## As4 Ge1 Si1 Zn2 [Pc]
GGA-PBEsol results
ΔH_f: -0.1 eV per atom

## C1 N1 Nb1 V1 [P3m1]
LDA results
ΔH_f: -1.0 eV per atom

## Ga3AlO6 [R32]
LDA results
remark: doubtful: it includes the strain energy of another functional's geometry
ΔH_f: -2.4 eV per atom

## Ga1 Mn2 Pt1 [Pmmm]
MACE-MPA-0 (machine-learned potential) results
ΔH_f: -0.3 eV per atom

## Cu1 Na1 S3 Th1 [Cmcm]
optB86b-vdW results
remark: doubtful: it includes the strain energy of another functional's geometry
ΔH_f: -1.5 eV per atom

## TiMoRu2 [P4/mmm]
GGA-PBEsol results
ΔH_f: -0.3 eV per atom

## Mn1 O3 Sc1 [R-3c]
GGA-PBE results
ΔH_f: -2.4 eV per atom

## Zn2HgS2Se [P3m1]
GGA-PBEsol results
ΔH_f: -0.5 eV per atom

## Cu1 H2 Li1 [P4/mmm]
MACE-MPA-0 (machine-learned potential) results
ΔH_f: -0.2 eV per atom

## Se2 Sn1 Te2 Zr1 [P2/m]
rVV10 results
remark: doubtful: it includes the strain energy of another functional's geometry
ΔH_f: -0.6 eV per atom

## KMgScN2 [P-4m2]
PET-OMAD-S+D3(BJ) (machine-learned potential) results
ΔH_f: -0.9 eV per atom

## B7 N8 Sc1 [Cm]
LDA results
remark: doubtful: it includes the strain energy of another functional's geometry
ΔH_f: -1.4 eV per atom

## Ga2 S1 Se1 [P-6m2]
LDA results
remark: doubtful: it includes the strain energy of another functional's geometry
ΔH_f: -0.6 eV per atom

## HfMoCo4 [F-43m]
SevenNet-l3i5 (machine-learned potential) results
ΔH_f: -0.2 eV per atom

## HfTiSO [P3m1]
LDA results
ΔH_f: -2.2 eV per atom

## Cr5 Ni1 Te6 [P-3m1]
LDA results
ΔH_f: 0.1 eV per atom

## Mo1 Se1 Te1 [C2/m]
BLYP results
remark: doubtful: it includes the strain energy of another functional's geometry
ΔH_f: -0.4 eV per atom

## B1 Si2 Ti6 [P-62m]
SevenNet-0 (machine-learned potential) results
ΔH_f: -0.7 eV per atom

## C1 N2 Nb1 Ti2 [I4mm]
r²SCAN results
remark: doubtful: it includes the strain energy of another functional's geometry
ΔH_f: -1.4 eV per atom

## Lu1 O14 Ta2 Y5 [C2/m]
SevenNet-l3i5 (machine-learned potential) results
ΔH_f: -3.4 eV per atom

## Ag6InSn [Pmm2]
PET-OMat-S (machine-learned potential) results
ΔH_f: 0.0 eV per atom

## Bi1 Li1 Mg1 [P4/nmm]
r²SCAN results
ΔH_f: -0.5 eV per atom

## Ge1 Si5 V1 W2 [I4mm]
PET-OMat-S (machine-learned potential) results
ΔH_f: -0.3 eV per atom

## PtCuAl [I4mm]
GGA-PBE results
remark: doubtful: it includes the strain energy of another functional's geometry
ΔH_f: -0.5 eV per atom